Formula & Space group & Functional & Largest local spin magnetic moment μ_spin [Bohr magnetons] \\
\hline
CoInO4 & P21/c & HISS & 0.779 \\